magnesium nickel oxide MgNiO2 (No. 47), iron at the nickel position, 1 out of 8
functional: SOGGA11
remark: doubtful: it includes the strain energy of another functional's geometry
substitution energy: -0.24 eV

tolovkite (IrSbS), fluorine at the sulfur position, 1 out of 8
functional: r2SCAN+D3(BJ)-ATM
substitution energy: 0.32 eV

hafnium osmium phosphide HfOsP (No. 157), selenium at the phosphorus position (next to 6 Hf and 3 Os), 1 out of 9
functional: MACE-MPA-0 (machine-learned potential)
substitution energy: 1.85 eV

Ca-Ir-Ga-Al compound Ca2Ir4Ga3Al (No. 115), zinc at the gallium position (4-fold site), 1 out of 12
functional: r2SCAN meta-GGA
substitution energy: 0.73 eV

Ca-Au compound Ca3Au4 (No. 148), silver at the gold position (site 1 of 3), 1 out of 16
functional: r2SCAN meta-GGA
substitution energy: 0.99 eV

potassium lithium zinc oxide KLiZnO2 (No. 12), iron at the zinc position, 1 out of 6
functional: HSE06 hybrid DFT
remark: doubtful: it includes the strain energy of another functional's geometry
substitution energy: 0.00 eV

Sc-In compound Sc3In (No. 221), tin at the indium position, 1 out of 8
functional: TPSS
remark: doubtful: it includes the strain energy of another functional's geometry
substitution energy: -0.66 eV

zinc hafnium nitride ZnHfN2 (No. 122), sulfur at the nitrogen position, 1 out of 16
functional: HSE06 hybrid DFT
remark: doubtful: it includes the strain energy of another functional's geometry
substitution energy: 1.48 eV

Sb2SeTe2 (No. 2), chlorine at the selenium position (6-fold site), 1 out of 6
functional: rev-vdW-DF2
substitution energy: -0.32 eV

Bi2O2Se (bismuth oxyselenide) (No. 139), iron at the bismuth position, 1 out of 10
functional: r2SCAN+rVV10
substitution energy: 0.81 eV

calcium lanthanum copper silicide Ca2LaCu4Si4 (No. 12), silver at the copper position (3-fold site), 1 out of 12
functional: DFT (PBEsol)
substitution energy: 0.23 eV

Y3Ru2Au (P4/mmm), Cd substituting for Au, 1 in 4
functional: DFT-LDA
remark: doubtful: it includes the strain energy of another functional's geometry
substitution energy: 0.97 eV

Mn23C6 (Fm-3m), Ti substituting for Mn (12-fold site), 1 in 23
functional: MACE-MPA-0 (machine-learned potential)
substitution energy: -0.32 eV

platinum gallium arsenide Pt5GaAs (No. 123), germanium at the arsenic position, 1 out of 4
functional: DFT (PBEsol)
substitution energy: -0.57 eV

Sr-Ni-Cu-Zn compound SrNiCuZn (No. 160), aluminum at the zinc position, 1 out of 8
functional: r2SCAN meta-GGA
substitution energy: -0.54 eV

lanthanum scandium nickel sulfide LaScNiS3 (No. 11), selenium at the sulfur position (4-fold site), 1 out of 12
functional: HSE06 hybrid DFT
substitution energy: 0.34 eV

V-W-Cr compound VW3Cr4 (No. 123), iron at the vanadium position, 1 out of 4
functional: MACE-MPA-0 (machine-learned potential)
substitution energy: 1.12 eV

iridium germanide IrGe4 (No. 152), silver at the iridium position, 1 out of 6
functional: r2SCAN meta-GGA
substitution energy: 2.73 eV

τ-manganese aluminum (No. 123), arsenic at the aluminum position, 1 out of 16
functional: MACE-MPA-0 (machine-learned potential)
remark: doubtful: it relaxed to a cell whose proportions differ from the given one's by over 8%
substitution energy: 0.70 eV

CaGe2O5 (No. 55), carbon at the oxygen position (site 3 of 4), 1 out of 20
functional: r2SCAN+D3(BJ)
substitution energy: 7.19 eV

Ni2AuIn (P4/mmm), Cu substituting for Au, 1 in 8
functional: rMS-RPBEl
substitution energy: 0.35 eV

Ba2Pt4Ga3Sb (C222), Y substituting for Ba, 1 in 6
functional: SevenNet-0 (machine-learned potential)
substitution energy: -0.34 eV

Sn3PtS7Se (No. 8), nitrogen at the sulfur position (site 4 of 5), 1 out of 14
functional: DFT (PBEsol)
substitution energy: 2.75 eV

Ca2Pd3AgSb4 (C222), Li substituting for Pd (5-fold site), 1 in 9
functional: r2SCAN meta-GGA
substitution energy: 0.32 eV

HgGa2Se3Te (No. 1), silver at the mercury position, 1 out of 5
functional: SevenNet-0 (machine-learned potential)
substitution energy: 0.15 eV

V2MoB4 (Immm), C substituting for B (9-fold site), 1 in 20
functional: DFT (PBEsol)
remark: doubtful: it relaxed to a cell whose proportions differ from the given one's by over 8%
substitution energy: 1.67 eV

ScHCl (No. 166), tungsten at the scandium position, 1 out of 8
functional: HSE06+D3(BJ)
substitution energy: 6.07 eV

Hf4CoBi2 (C2/c), Ir substituting for Co, 1 in 4
functional: DFT (PBEsol)
substitution energy: -0.91 eV

delta-AuSn (No. 194), copper at the gold position, 1 out of 16
functional: r2SCAN meta-GGA
substitution energy: 0.29 eV

Ge3Sn2SiN8 (No. 6), antimony at the tin position (site 1 of 2), 1 out of 4
functional: PET-OMat-S (machine-learned potential)
substitution energy: 1.44 eV

Sr-La-Sn compound SrLa2Sn2 (No. 127), indium at the tin position, 1 out of 12
functional: DFT (PBEsol)
substitution energy: 0.71 eV

La2YScO6 (R3), Ti substituting for La (site 2 of 2), 1 in 6
functional: DFT (PBEsol)
substitution energy: 1.37 eV